Computed values

1. triclinic Cs$_{2}$Cu$_{3}$NiF$_{10}$ in P$\bar{1}$, no. 2: r2SCAN+U Cu–F nearest-neighbor distance 1.86 Å, Ni–F nearest-neighbor distance 1.98 Å, Cs–F nearest-neighbor distance 2.87 Å
2. tetragonal Sr$_{2}$LaMg in P4mm, no. 99: r2SCAN La–Mg nearest-neighbor distance 3.42 Å, Sr–Mg nearest-neighbor distance 3.64 Å, Sr–La nearest-neighbor distance 3.97 Å
3. orthorhombic Sr$_{2}$Zn$_{3}$In$_{5}$ in Ibam, no. 72: r2SCAN Zn–In nearest-neighbor distance 2.63 Å, Sr–In nearest-neighbor distance 3.41 Å
4. CdScNpO6 in P-31c: r2SCAN Np–O nearest-neighbor distance 2.01 Å, Sc–O nearest-neighbor distance 2.10 Å, Cd–O nearest-neighbor distance 2.34 Å
5. monoclinic Ni$_{19}$Si$_{12}$ in C2, no. 5: r2SCAN Ni–Si nearest-neighbor distance 2.25 Å
6. Na2Cu3Ge4O12 in P-1: r2SCAN+U Ge–O nearest-neighbor distance 1.72 Å, Cu–O nearest-neighbor distance 1.93 Å, Na–O nearest-neighbor distance 2.28 Å
7. monoclinic RbPaOBr$_{4}$ in C2/m, no. 12: r2SCAN+rVV10 Pa–O nearest-neighbor distance 2.08 Å, Pa–Br nearest-neighbor distance 2.76 Å, Rb–Br nearest-neighbor distance 3.48 Å
8. orthorhombic Ba$_{3}$Au$_{3}$Ga$_{2}$ in Cmcm, no. 63: r2SCAN Au–Ga nearest-neighbor distance 2.61 Å, Ba–Au nearest-neighbor distance 3.31 Å